Crystal, Case, Theory, Result
free pair of neutral hydrogen and copper atoms, lowest electronic state found, scalar-relativistic r²SCAN, ε_HOMO(R = 0.25 Å) -5.99 eV; ε_HOMO(R = 0.3 Å) -6.03 eV; ε_HOMO(R = 0.35 Å) -6.09 eV; ε_HOMO(R = 0.4 Å) -6.14 eV; ε_HOMO(R = 0.45 Å) -6.19 eV; ε_HOMO(R = 0.5 Å) -6.22 eV
an isolated pair of neutral Pd and Cs atoms, lowest electronic state found, scalar-relativistic r²SCAN, ε_HOMO(R = 0.35 Å) -5.41 eV; ε_HOMO(R = 0.4 Å) -5.30 eV; ε_HOMO(R = 0.45 Å) -4.63 eV; ε_HOMO(R = 0.5 Å) -4.27 eV; ε_HOMO(R = 0.6 Å) -5.21 eV; ε_HOMO(R = 0.7 Å) -3.26 eV
free pair of neutral tantalum and osmium atoms, lowest electronic state found, scalar-relativistic r²SCAN, ε_HOMO(R = 1 Å) -3.63 eV; ε_HOMO(R = 1.1 Å) -3.50 eV; ε_HOMO(R = 1.2 Å) -3.51 eV; ε_HOMO(R = 1.3 Å) -3.56 eV; ε_HOMO(R = 1.4 Å) -3.62 eV; ε_HOMO(R = 1.5 Å) -3.69 eV
free pair of neutral potassium and gold atoms, lowest electronic state found, scalar-relativistic r²SCAN, ε_HOMO(R = 1.3 Å) -3.45 eV; ε_HOMO(R = 1.4 Å) -3.43 eV; ε_HOMO(R = 1.5 Å) -3.47 eV; ε_HOMO(R = 1.6 Å) -3.57 eV; ε_HOMO(R = 1.8 Å) -3.88 eV; ε_HOMO(R = 2 Å) -4.21 eV
free pair of neutral helium and tantalum atoms, lowest electronic state found, scalar-relativistic r²SCAN, ε_HOMO(R = 2.4 Å) -4.45 eV; ε_HOMO(R = 2.6 Å) -4.51 eV; ε_HOMO(R = 2.8 Å) -4.57 eV; ε_HOMO(R = 3 Å) -4.61 eV; ε_HOMO(R = 3.25 Å) -4.65 eV
free pair of neutral vanadium and hafnium atoms, lowest electronic state found, scalar-relativistic r²SCAN, ε_HOMO(R = 0.7 Å) -5.09 eV; ε_HOMO(R = 0.8 Å) -4.87 eV; ε_HOMO(R = 0.9 Å) -4.27 eV; ε_HOMO(R = 1 Å) -3.98 eV; ε_HOMO(R = 1.1 Å) -3.85 eV; ε_HOMO(R = 1.2 Å) -3.64 eV
free pair of neutral beryllium and neon atoms, lowest electronic state found, scalar-relativistic r²SCAN, ε_HOMO(R = 1.2 Å) -4.45 eV; ε_HOMO(R = 1.3 Å) -4.48 eV; ε_HOMO(R = 1.4 Å) -4.54 eV; ε_HOMO(R = 1.5 Å) -4.62 eV; ε_HOMO(R = 1.6 Å) -4.72 eV; ε_HOMO(R = 1.8 Å) -4.93 eV
free pair of neutral aluminum and ruthenium atoms, lowest electronic state found, scalar-relativistic r²SCAN, ε_HOMO(R = 0.5 Å) -4.39 eV; ε_HOMO(R = 0.6 Å) -4.49 eV; ε_HOMO(R = 0.7 Å) -4.40 eV; ε_HOMO(R = 0.8 Å) -3.91 eV; ε_HOMO(R = 0.9 Å) -3.64 eV; ε_HOMO(R = 1 Å) -3.66 eV
an isolated pair of neutral Xe and Lu atoms, lowest electronic state found, scalar-relativistic r²SCAN, ε_HOMO(R = 2.6 Å) -2.41 eV; ε_HOMO(R = 2.8 Å) -2.45 eV; ε_HOMO(R = 3 Å) -2.48 eV; ε_HOMO(R = 3.25 Å) -2.51 eV; ε_HOMO(R = 3.5 Å) -2.54 eV; ε_HOMO(R = 3.75 Å) -2.56 eV
free pair of neutral boron and nitrogen atoms, lowest electronic state found, scalar-relativistic r²SCAN, ε_HOMO(R = 0.6 Å) -5.41 eV; ε_HOMO(R = 0.7 Å) -6.88 eV; ε_HOMO(R = 0.8 Å) -7.05 eV; ε_HOMO(R = 0.9 Å) -7.43 eV; ε_HOMO(R = 1 Å) -8.09 eV; ε_HOMO(R = 1.1 Å) -8.52 eV
free pair of neutral lithium and antimony atoms, lowest electronic state found, scalar-relativistic r²SCAN, ε_HOMO(R = 1.4 Å) -5.22 eV; ε_HOMO(R = 1.5 Å) -5.08 eV; ε_HOMO(R = 1.6 Å) -4.51 eV; ε_HOMO(R = 1.8 Å) -4.19 eV; ε_HOMO(R = 2 Å) -4.00 eV; ε_HOMO(R = 2.2 Å) -4.06 eV
free pair of neutral helium and rhenium atoms, lowest electronic state found, scalar-relativistic r²SCAN, ε_HOMO(R = 0.35 Å) -4.93 eV; ε_HOMO(R = 0.4 Å) -4.84 eV; ε_HOMO(R = 0.45 Å) -4.75 eV; ε_HOMO(R = 0.5 Å) -6.00 eV; ε_HOMO(R = 0.6 Å) -6.00 eV; ε_HOMO(R = 0.7 Å) -5.87 eV
an isolated pair of neutral Na and Xe atoms, lowest electronic state found, scalar-relativistic r²SCAN, ε_HOMO(R = 0.6 Å) -2.95 eV; ε_HOMO(R = 0.7 Å) -2.41 eV; ε_HOMO(R = 0.8 Å) -2.31 eV; ε_HOMO(R = 0.9 Å) -2.44 eV; ε_HOMO(R = 1 Å) -2.48 eV; ε_HOMO(R = 1.1 Å) -2.50 eV
an isolated pair of neutral V and Ag atoms, lowest electronic state found, scalar-relativistic r²SCAN, ε_HOMO(R = 1.2 Å) -4.06 eV; ε_HOMO(R = 1.3 Å) -3.93 eV; ε_HOMO(R = 1.4 Å) -3.68 eV; ε_HOMO(R = 1.5 Å) -3.79 eV; ε_HOMO(R = 1.6 Å) -3.75 eV; ε_HOMO(R = 1.8 Å) -3.63 eV
free pair of neutral antimony and gold atoms, lowest electronic state found, scalar-relativistic r²SCAN, ε_HOMO(R = 0.4 Å) -3.18 eV; ε_HOMO(R = 0.45 Å) -5.87 eV; ε_HOMO(R = 0.5 Å) -6.76 eV; ε_HOMO(R = 0.6 Å) -2.69 eV; ε_HOMO(R = 0.7 Å) -4.00 eV; ε_HOMO(R = 0.8 Å) -5.08 eV
free pair of neutral chromium and yttrium atoms, lowest electronic state found, scalar-relativistic r²SCAN, ε_HOMO(R = 2 Å) -3.47 eV; ε_HOMO(R = 2.2 Å) -3.12 eV
free pair of neutral sodium and chromium atoms, lowest electronic state found, scalar-relativistic r²SCAN, ε_HOMO(R = 1 Å) -2.71 eV; ε_HOMO(R = 1.1 Å) -2.01 eV; ε_HOMO(R = 1.2 Å) -2.57 eV; ε_HOMO(R = 1.3 Å) -2.88 eV; ε_HOMO(R = 1.4 Å) -3.28 eV; ε_HOMO(R = 1.5 Å) -3.64 eV
free pair of neutral chromium and tantalum atoms, lowest electronic state found, scalar-relativistic r²SCAN, ε_HOMO(R = 0.3 Å) -5.55 eV; ε_HOMO(R = 0.35 Å) -5.45 eV; ε_HOMO(R = 0.4 Å) -4.68 eV; ε_HOMO(R = 0.45 Å) -3.03 eV; ε_HOMO(R = 0.5 Å) -3.22 eV; ε_HOMO(R = 0.6 Å) -2.60 eV
an isolated pair of neutral Cl and Y atoms, lowest electronic state found, scalar-relativistic r²SCAN, ε_HOMO(R = 0.2 Å) -3.76 eV; ε_HOMO(R = 0.25 Å) -3.76 eV; ε_HOMO(R = 0.3 Å) -3.60 eV; ε_HOMO(R = 0.35 Å) -3.42 eV; ε_HOMO(R = 0.4 Å) -3.00 eV; ε_HOMO(R = 0.45 Å) -5.67 eV
free pair of neutral potassium and ruthenium atoms, lowest electronic state found, scalar-relativistic r²SCAN, ε_HOMO(R = 0.25 Å) -5.67 eV; ε_HOMO(R = 0.3 Å) -4.55 eV; ε_HOMO(R = 0.35 Å) -5.45 eV; ε_HOMO(R = 0.4 Å) -6.16 eV; ε_HOMO(R = 0.45 Å) -5.22 eV; ε_HOMO(R = 0.5 Å) -4.45 eV
an isolated pair of neutral Ne and Co atoms, lowest electronic state found, scalar-relativistic r²SCAN, ε_HOMO(R = 1 Å) -3.88 eV; ε_HOMO(R = 1.1 Å) -3.77 eV; ε_HOMO(R = 1.2 Å) -3.95 eV; ε_HOMO(R = 1.3 Å) -3.94 eV; ε_HOMO(R = 1.4 Å) -3.91 eV; ε_HOMO(R = 1.5 Å) -4.02 eV
free pair of neutral argon and lanthanum atoms, lowest electronic state found, scalar-relativistic r²SCAN, ε_HOMO(R = 2 Å) -2.83 eV; ε_HOMO(R = 2.2 Å) -2.52 eV; ε_HOMO(R = 2.4 Å) -2.68 eV; ε_HOMO(R = 2.6 Å) -2.82 eV; ε_HOMO(R = 2.8 Å) -2.95 eV; ε_HOMO(R = 3 Å) -2.67 eV
free pair of neutral oxygen and rhodium atoms, lowest electronic state found, scalar-relativistic r²SCAN, ε_HOMO(R = 0.15 Å) -5.86 eV; ε_HOMO(R = 0.2 Å) -5.00 eV; ε_HOMO(R = 0.25 Å) -5.01 eV; ε_HOMO(R = 0.3 Å) -5.13 eV; ε_HOMO(R = 0.35 Å) -5.18 eV; ε_HOMO(R = 0.4 Å) -5.20 eV
free pair of neutral germanium and bromine atoms, lowest electronic state found, scalar-relativistic r²SCAN, ε_HOMO(R = 0.25 Å) -2.89 eV; ε_HOMO(R = 0.3 Å) -2.21 eV; ε_HOMO(R = 0.35 Å) -3.07 eV; ε_HOMO(R = 0.4 Å) -5.55 eV; ε_HOMO(R = 0.45 Å) -3.79 eV; ε_HOMO(R = 0.5 Å) -2.73 eV
free pair of neutral potassium and palladium atoms, lowest electronic state found, scalar-relativistic r²SCAN, ε_HOMO(R = 2 Å) -3.19 eV; ε_HOMO(R = 2.2 Å) -3.22 eV
free pair of neutral potassium and strontium atoms, lowest electronic state found, scalar-relativistic r²SCAN, ε_HOMO(R = 3.25 Å) -2.49 eV; ε_HOMO(R = 3.5 Å) -2.48 eV; ε_HOMO(R = 3.75 Å) -2.49 eV; ε_HOMO(R = 4 Å) -2.52 eV
free pair of neutral calcium and vanadium atoms, lowest electronic state found, scalar-relativistic r²SCAN, ε_HOMO(R = 0.5 Å) -3.10 eV; ε_HOMO(R = 0.6 Å) -3.44 eV; ε_HOMO(R = 0.7 Å) -6.48 eV; ε_HOMO(R = 0.8 Å) -5.18 eV; ε_HOMO(R = 0.9 Å) -5.07 eV; ε_HOMO(R = 1 Å) -3.47 eV
an isolated pair of neutral Sn and Te atoms, lowest electronic state found, scalar-relativistic r²SCAN, ε_HOMO(R = 0.8 Å) -3.13 eV; ε_HOMO(R = 0.9 Å) -2.58 eV; ε_HOMO(R = 1 Å) -2.83 eV; ε_HOMO(R = 1.1 Å) -3.27 eV; ε_HOMO(R = 1.2 Å) -3.68 eV; ε_HOMO(R = 1.3 Å) -4.02 eV
free pair of neutral sodium and tantalum atoms, lowest electronic state found, scalar-relativistic r²SCAN, ε_HOMO(R = 2 Å) -3.07 eV; ε_HOMO(R = 2.2 Å) -3.02 eV; ε_HOMO(R = 2.4 Å) -2.96 eV; ε_HOMO(R = 2.6 Å) -2.93 eV
an isolated pair of neutral Ne and Zn atoms, lowest electronic state found, scalar-relativistic r²SCAN, ε_HOMO(R = 1 Å) -3.53 eV; ε_HOMO(R = 1.1 Å) -3.86 eV; ε_HOMO(R = 1.2 Å) -4.14 eV; ε_HOMO(R = 1.3 Å) -4.38 eV; ε_HOMO(R = 1.4 Å) -4.59 eV; ε_HOMO(R = 1.5 Å) -4.79 eV
free pair of neutral phosphorus and vanadium atoms, lowest electronic state found, scalar-relativistic r²SCAN, ε_HOMO(R = 0.45 Å) -4.91 eV; ε_HOMO(R = 0.5 Å) -5.44 eV; ε_HOMO(R = 0.6 Å) -5.54 eV; ε_HOMO(R = 0.7 Å) -4.96 eV; ε_HOMO(R = 0.8 Å) -3.97 eV; ε_HOMO(R = 0.9 Å) -3.88 eV
an isolated pair of neutral Zr and Te atoms, lowest electronic state found, scalar-relativistic r²SCAN, ε_HOMO(R = 0.35 Å) -4.40 eV; ε_HOMO(R = 0.4 Å) -4.00 eV; ε_HOMO(R = 0.45 Å) -3.71 eV; ε_HOMO(R = 0.5 Å) -4.60 eV; ε_HOMO(R = 0.6 Å) -4.67 eV; ε_HOMO(R = 0.7 Å) -4.36 eV